Simulation summary

| crystal | space group | functional | result |
|---|---|---|---|
| CoFe2V | P4/mmm | DFT (r2SCAN) | ε2 at 0.5 eV excluding the intraband (Drude) term 34; ε2 at 0.75 eV excluding the intraband (Drude) term 38; ε2 at 1 eV excluding the intraband (Drude) term 32; ε2 at 1.25 eV excluding the intraband (Drude) term 23; ε2 at 1.5 eV excluding the intraband (Drude) term 20; ε2 at 2 eV excluding the intraband (Drude) term 24 |
| NiMgGe | I4/mmm | DFT (r2SCAN) | ε2 at 3 eV excluding the intraband (Drude) term 8.4; ε2 at 5 eV excluding the intraband (Drude) term 10 |